crystal & symmetry & case & functional & remark & result \\
\hline
P + Sc system (two neutral atoms in free space) & - & lowest electronic state found, relative to the separate atoms & scalar-relativistic MP2 & not checked against measurements & interaction energy (2 Å apart) -2.534 eV \\
gas-phase dissociative ionization e⁻ + AlCl(OMe) → AlCl + OCH3⁺ (rearranged) + 2 e⁻ & - & - & ωB97M-V//ωB97X-D3(BJ) & not checked against measurements & thermochemical threshold energy at 0 K 9.75 eV \\
clean RuAl(110) slab & - & surface Ru atom (bonded to H, 6 Al and 4 Ru, and to 2 C and Pt of the adsorbate; 0.5 Å above the adsorbate-free surface's top heavy atom) beside intact adsorbed Pt(MeCp)Me3, coverage 1.00 per nm² & PBEsol ΔSCF on r2SCAN+rVV10 geometries & its lab check passed, but had no case like this; partly dissociated, with a bond stretched by over 18%; at best metastable, as a reacted form is lower & core-level Ru 3d5/2 binding-energy shift (relative to the substrate's own line) 0.68 eV \\
N + V system (two neutral atoms in free space) & - & lowest electronic state found, relative to the separate atoms & scalar-relativistic MP2 & not checked against measurements & interaction energy (0.35 Å apart) 980.0 eV; interaction energy (0.4 Å apart) 708.6 eV; interaction energy (0.45 Å apart) 523.4 eV; interaction energy (0.5 Å apart) 386.4 eV; interaction energy (0.6 Å apart) 207.7 eV; interaction energy (0.7 Å apart) 110.1 eV \\
bare Au(111) & - & ordered monolayer of the thiol C11H24S (R-SH → RS* + ½ H2, R = undecyl), 3.92 molecules per nm², 2 per cell & r2SCAN+rVV10 on rev-vdW-DF2 geometries & not checked against measurements; without the herringbone reconstruction & work function of the uncoated surface 5.30 eV \\
gas-phase reaction Mg(EtCp)2 → Mg(EtCp) + EtCp & - & - & a collision-limit estimate on CCSD(T)//PBE0-D3(BJ) & not checked against measurements & log10 of an upper bound on the high-pressure rate constant in s⁻¹ (200 °C) -16.5; log10 of an upper bound on the high-pressure rate constant in s⁻¹ (300 °C) -10.0; log10 of an upper bound on the high-pressure rate constant in s⁻¹ (400 °C) -5.4 \\
extra O atom at an interstitial site near the amorphous Al2O3/amorphous InGaZn4O7 interface & - & 7.0 Å into the amorphous InGaZn4O7 from interface 2, bonded to 1 In + 3 Zn at charge +2, bonded to 1 Ga + 2 In + 1 Zn at charge -2 & DFT (r2SCAN) & one site in one model; a metastable level in HSE06; the glass itself may hold the carrier; the defect moves or rebonds away from this site; not converged with the cell's size; the same calculation in HSE06 missed its lab check & transition level above valence band of amorphous InGaZn4O7 (-1/-2) 0.24 eV \\
SiO2 (amorphous, surface OH: 4.1 nm⁻²) & - & band of the bend of OH bonded to Si (mixed with the Si-O stretch of OH bonded to Si; the higher in wavenumber of 2 such; 2 modes per cell) at the reacting site before the step O-H* + O-MoCl4* → (O)2MoCl3* + HCl (earlier: MoCl5 binds at O-H and loses Cl as HCl), 1.5 nm² cell & r2SCAN+rVV10 & one small patch, and a learned potential made the glass & share of the named motion in the band 60 % \\
rocksalt-structured Al0.75Sc0.25N with substitutional In at a cation fraction of 2.08% & - & stress-free, one quasi-random Al35Sc12InN48 cell & DFT (r2SCAN) & the same calculation in r2SCAN+rVV10 missed its lab check & energy relative to the wurtzite phase 219.8 meV per formula unit \\
a-HfO2 functionalized with OH at 6.7 groups/nm² & - & surface O atom (bonded to 2 Hf; accepting an H bond from N; 1.4 Å below the adsorbate-free surface's top heavy atom) beside reacted Sn(NMe2)4 (turned into C8H25N4Sn (with H from the slab, on Hf and O)), coverage 0.84 per nm² & r2SCAN+rVV10 & one small patch, and a learned potential made the glass; other products may be lower & shortest bond length O-Hf 2.00 Å; longest bond length O-Hf 2.02 Å; hydrogen-bond length from H to its acceptor (accepted from N) 1.70 Å \\
rutile TiO2 with 1 Mg for Ti and 1 O vacancy in 8 formula units & - & lowest arrangement found, (110) film clamped to the lattice of IrO2, space group Cm, the ideal rutile cell's axes a ≤ b & DFT-PBEsol & the same calculation in r2SCAN+rVV10 missed its lab check; functionals disagree on whether it's polar; for one orientation of the dopants; the cell is polar, so this may be a frozen ferroelectric's response; its symmetry isn't settled; r2SCAN+rVV10 missed a lab check of how strain shifts anatase's soft mode; undoped rutile TiO2 comes out much too soft & soft-mode frequency along a -10 cm-1; soft-mode frequency along b -10 cm-1; soft-mode frequency along c 157 cm-1; soft-mode share of the ionic permittivity along a 0.76; soft-mode share of the ionic permittivity along b 0.76; soft-mode share of the ionic permittivity along c 0.17 \\
GaN (wurtzite), Mg content 16.7% and Ge content 16.7% of cation sites & - & stress-free, one quasi-random Ga32Mg8Ge8N48 cell & hybrid DFT (HSE06) & not checked against measurements & longitudinal sound speed along c at open circuit 8.04 km/s \\
ZrO2 with the tetragonal P42/nmc structure & - & clamped to the polar phase's (101) plane at -2% biaxial strain, in its own lowest orientation & r2SCAN+rVV10 & not checked against measurements & shortest edge of the pseudocubic cell 4.960 Å; middle edge of the pseudocubic cell 5.106 Å; longest edge of the pseudocubic cell 5.214 Å \\
low-density a-InGaZnO4 (ρ = 4.75 g/cm³) & - & In atom (with a share of the trapped electrons; neighbours O at 2.12, 2.17 and 2.63 Å; nearest metal Zn at 2.73 Å; 2.98 Å from the defect) at interstitial H (charge -1; as a hydroxyl; nearest metals In at 2.5 Å, Zn at 2.5 Å, In at 2.8 Å, Ga at 2.9 Å and In at 3.0 Å) & DFT (r2SCAN) & not checked against measurements; a learned potential made the glass; metals trap two of the electrons, and in HSE06 such forms are almost never as stable as charge +1; without the cell's charged background, about 0.2 eV higher per unit of positive charge; with the core hole its sign may differ & initial-state In 1s binding-energy shift (relative to its element's mean in the defect-free film) 0.36 eV; initial-state In 1s binding-energy shift (relative to the same atom without the defect) 0.20 eV \\
H-Ge(100) surface (2×1, 1 H on each dimer atom) & - & etch step (*Ge)2(*GeH)GeH + HF(g) + NH3(g) → (*Ge)2(*GeH)GeF + H2(g) + NH3(g) (HF replacing H, with NH3 as the proton's relay), 1.28 nm² cell & HSE06-D3(BJ)//r2SCAN+rVV10 & r2SCAN+rVV10 missed its lab check on barriers & activation barrier (from the adsorbed state) 1.34 eV; transition-state energy (relative to the separated reactants) 0.41 eV; reverse barrier (from the adsorbed products) 1.11 eV \\
hydroxylated α-Al2O3(0001) surface with 15.3 bridging OH groups per nm² & - & Cl atom (bonded to Al; accepting 2 H bonds from O; one of 2 alike) of intact adsorbed AlMeCl2, coverage 0.73 per nm² & HSE06 ΔSCF on r2SCAN+rVV10 geometries & not checked against measurements & core-level Cl 2p3/2 binding-energy shift (relative to Cl bonded to Al in gaseous AlMeCl2) -2.52 eV \\
gaseous HSO2 & - & name: hydridodioxosulfur & ωB97M-V without VV10//ωB97X-D3(BJ) & - & dipole moment 2.58 D \\
bare Ru(0001) surface & - & inhibitor layer of dichlorodimethylsilane (bound by SiMe2Cl2 → SiC2H5Cl2* + ½ H2), 1.57 nm² cell & rev-vdW-DF2//r2SCAN+rVV10 & r2SCAN+rVV10 missed its lab check on layers' densities and losses; a molecule has in effect broken & reaction energy per added molecule (from 0.6 to 1.3 per nm²) -1.32 eV; reaction energy per added molecule (from 1.3 to 1.9 per nm²) -0.48 eV \\
silicon (001) (clean, 2x1 reconstruction) & - & band of the antisymmetric Si-H stretch of SiH3 bonded to Ge (2 modes per cell) at the reacting site after the step SiH4(g) → SiH3* + H* (at neighbouring atoms of two dimers in one row (bare Si and bare Ge)), 2.4 nm² cell & DFT-PBEsol & the product may have lower forms & harmonic wavenumber (intensity-weighted mean) 2161 cm-1 \\
Ca + Cd system (two neutral atoms in free space) & - & lowest electronic state found, relative to the separate atoms & scalar-relativistic LDA & not checked against measurements & interaction energy (0.25 Å apart) 9922.7 eV; interaction energy (0.3 Å apart) 6585.2 eV; interaction energy (0.35 Å apart) 4430.4 eV; interaction energy (0.4 Å apart) 3104.6 eV; interaction energy (0.45 Å apart) 2247.1 eV; interaction energy (0.5 Å apart) 1670.4 eV \\
an O vacancy with added H near the interface of HfO2 on Si(001) & - & 0.3 Å into the amorphous HfO2 from interface 1, the upper (001) face of Si against HfO2 & hybrid DFT (HSE06) & one site in one model; the passivant doesn't stay bonded at the defect; includes a wider rearrangement of the stack; its depth differs with its charge; this method missed its lab check & transition level above valence band of Si (+3/+1) 0.83 eV \\
TiN & Fm-3m & Si migration by the vacancy mechanism, on N's site, paired with a vacancy of N & optB86b-vdW on r2SCAN geometries & not checked against measurements; activation energies built on it missed their lab check & migration barrier (in all three dimensions) 2.72 eV; top of the highest hop in which the guest moves (above the lowest guest-vacancy pair) 2.59 eV \\
Pd5ZnSe & P4/mmm & r2SCAN structure & LAK & - & ballistic conductance per area (across the (001) plane) 0.329 ×10¹⁵ S/m²; ballistic conductance per area (across the (100) plane) 0.271 ×10¹⁵ S/m²; ballistic conductance per area (across the (110) plane) 0.276 ×10¹⁵ S/m²; ballistic conductance per area (across the (101) plane) 0.297 ×10¹⁵ S/m²; ballistic conductance per area (across the (111) plane) 0.286 ×10¹⁵ S/m² \\
acidic Ga–P hydrolysis (cluster: Ga(OH)2(H2O)-PH2, model for: GaP, etchant: aq. H3O⁺) & - & 1 further explicit water, etchant at 1 mol/L, hydrolysis & ωB97M-V/SMD//B3LYP-D4 & this method missed its lab check; the change with temperature is unreliable; the metal has fewer neighbors than in many solids, so may react far more easily than its film; the metal may hold too few waters; with so few waters the separated reactants lie too high, so the etchant seems too reactive; ωB97M-V's barriers on metals are below measured ones & Gibbs energy barrier at 80 °C (largest rise from the reactants or any minimum reached first) 65.9 kJ/mol; log10 of the Eyring rate per bond in s⁻¹ (80 °C, 1 mol/L of etchant) 3.1; Gibbs energy barrier at 160 °C (largest rise from the reactants or any minimum reached first) 65.0 kJ/mol; log10 of the Eyring rate per bond in s⁻¹ (160 °C, 1 mol/L of etchant) 5.1 \\